Simulation summary

Ag3B5O9 (P212121), temperature: 450; r2SCAN; lattice contribution to the thermal conductivity at 450 K, maximized over direction (Boltzmann equation, r2SCAN functional) 1.48 W m⁻¹ K⁻¹; Tr(κ_L)/3 of the isotopically pure material at 450 K (BTE, r2SCAN functional) 1.24 W m⁻¹ K⁻¹; 4ph scattering rate Γ_4ph normalised by the total rate for heat-carrying modes at 450 K (BTE with r2SCAN force constants) 13.8 %; phonon mean free path at which the normalized cumulative κ_L reaches 0.5 (BTE with r2SCAN, T = 450 K) 0.7 nm; lattice thermal conductivity along the a axis at 450 K from the Boltzmann transport equation with r2SCAN 1.48 W m⁻¹ K⁻¹; b-axis lattice thermal conductivity at 450 K from the Boltzmann transport equation with r2SCAN 0.84 W m⁻¹ K⁻¹